First-principles data

With r2SCAN+rVV10, we obtain for CsMnOSe (space group #129) (remark: not the ground state) a magnetic moment per atom of 1.0 μB/atom.
Calculations on Hf2VS2Se4 (space group #164) with v2-sregTM yield a magnetic moment per atom of 0.1 μB/atom.